{"formula": "amorphous GaZnO_x (Ga/Zn = 1/2)", "case": "O atom (bonded to 2 Ga and 2 Zn; 3.19 Å from the defect) at interstitial H (charge +1; as a hydroxyl; nearest metals Zn at 2.4 Å, Zn at 2.5 Å, Zn at 2.6 Å, Zn at 3.2 Å and Zn at 3.2 Å)", "xc": "HSE06 on r2SCAN geometries", "remark": "such values missed their lab check; a learned potential made the glass", "NQCC C_Q for ¹⁷O [MHz]": 3.91}
{"formula": "indium substituting for aluminum near the interface of amorphous Al2O3 on amorphous In3GaZn2O8", "case": "layer: amorphous Al2O3, distance from interface 1: 2.3 Å, bonded atoms: 4 O", "xc": "HISS", "remark": "one site in one model; shallow levels aren't counted", "stable charge state across the a-In3GaZn2O8 band gap [e]": 0.00}
{"formula": "reactant complex of the gas-phase ligand exchange Sc(Me-amd)Cp2 + AlCl3 → Sc(Me-amd)CpCl + AlCpCl2", "case": "singlet; Me-amd: N,N'-dimethylacetamidinate", "xc": "PW6B95-D3(BJ)//ωB97X-D3(BJ)", "remark": "not checked against measurements", "enthalpy at 298 K with respect to the infinitely separated reactants [kJ mol⁻¹]": -185.2}
{"formula": "beta-Ga2O3", "sg": "C2/m", "case": "pair made of a substitutional Mg impurity at the Ga site and a substitutional Mg impurity at the Ga site, charge 0, spin 1, on the Ga site with 4 O at a mean 1.84 Å and the Ga site with 6 O at a mean 2.00 Å, about C1 symmetry, nucleus: Mg with 4 O at 1.87 to 1.99 Å, part of the defect, 1.97 Å from the atom with the most spin", "xc": "r2SCAN on HSE06 geometries", "²⁵Mg quadrupolar coupling constant CQ [MHz]": -16.3, "Voronoi spin population of the atom [electrons]": -0.008}